formula  symmetry  functional  result
Ge1 Pt1 Zr1  Pnma, no. 62  r²SCAN  hyperbolic bandwidth 0.00 eV; chroma C* 3; lightness in CIE L*a*b* colour space 76; CIE a* 3; colour coordinate b* 1; solar-weighted absorptance of a planar surface 47 %
Mg1 Pd1 Sn1  Pnma, no. 62  r²SCAN  hyperbolic bandwidth 0.00 eV; chroma C* 0.00; lightness in CIE L*a*b* colour space 80; CIE a* 0.00; colour coordinate b* 0.00; minimum plasma frequency over polarization directions 2.90 eV
BaIn6  R-3m  r²SCAN  hyperbolic bandwidth 0.00 eV; chroma C* 1; lightness in CIE L*a*b* colour space 87; CIE a* 0.00; colour coordinate b* 1; minimum plasma frequency over polarization directions 3.03 eV
Mg6Hg5  Ibam  r²SCAN  hyperbolic bandwidth 0.00 eV; chroma C* 1; lightness in CIE L*a*b* colour space 93; CIE a* -1; colour coordinate b* 0.00; minimum plasma frequency over polarization directions 5.24 eV
As2 Ba1 Cu4  Cmmm, no. 65  r2SCAN+rVV10  hyperbolic bandwidth 0.00 eV; chroma C* 5; lightness in CIE L*a*b* colour space 69; CIE a* -4; colour coordinate b* 3; minimum plasma frequency over polarization directions 2.99 eV
CaSb2  P21/m  r2SCAN+rVV10  hyperbolic bandwidth 0.00 eV; chroma C* 3; lightness in CIE L*a*b* colour space 80; CIE a* 1; colour coordinate b* 2; minimum plasma frequency over polarization directions 1.32 eV